{"formula": "single Hf atom adsorbed on Hf(0001)", "xc": "DFT (PBEsol)", "d_TS(ad–Hf), shortest, lowest-barrier hop [angstrom]": 2.70, "perpendicular height at the transition state for the most favourable hop, referenced to the clean surface's highest atom [angstrom]": 2.11, "Hirshfeld spin moment (absolute value) of the diffusing adatom at the top of the lowest hopping barrier [Bohr magnetons]": 0.00}
{"formula": "the gas-phase dissociative ionization e⁻ + ScHEt2 → ScEt2⁺ (rearranged) + H + 2 e⁻", "xc": "B2GP-PLYP-D3(BJ)//ωB97X-D3(BJ)", "remark": "not checked against measurements", "thermochemical threshold at 0 K [eV]": 8.47}
{"formula": "α-cristobalite SiO2(101) with 4.9 single silanols per nm²", "case": "Cl atom (in Cl2HHf; bonded to Hf; one of 2 alike) of the adsorbed product of the step O-HfCl3* + H2 → O-HfHCl2* + HCl (earlier: HfCl4 binds at O-H and loses Cl as HCl), coverage 0.61 per nm²", "xc": "r2SCAN+rVV10", "remark": "the product may have lower forms", "Cl-Hf bond distance [angstrom]": 2.32, "vertical distance above the highest heavy atom of the adsorbate-free surface [angstrom]": 3.0}
{"formula": "Si-doped m-ZrO2 (space group P21/c), 3.12 cat.% Si, with uncompensated O vacancies at 3.12% of O sites", "case": "zero external stress, random alloy modelled by one Zr31SiO62 SQS", "xc": "hybrid DFT (HSE06)", "remark": "not checked against measurements", "mean static dielectric constant at fixed strain": 19.6, "average high-frequency dielectric constant ε_∞": 4.82, "lowest principal clamped static permittivity ε^S": 16.7, "median principal value of the static relative permittivity tensor, constant strain": 19.4, "highest principal static k value at fixed strain": 22.6}